With ωB97M-V/SMD//B3LYP-D4 with no outer waters, we obtain for the aqueous equilibrium [Ru(H2O)6]³⁺ + C5H7NO4²⁻ ⇌ [Ru(C5H8NO4)(OH)(H2O)3]⁺ + 2 H2O (ligand, in any protonation state: L-glutamate) (remark: this method missed its lab check; the method's mean absolute error on like measurements is 8.1 log units) a log10 of the association constant at 25 °C of 39.4 and a ΔrG° at 25 °C of -224.8 kJ mol⁻¹.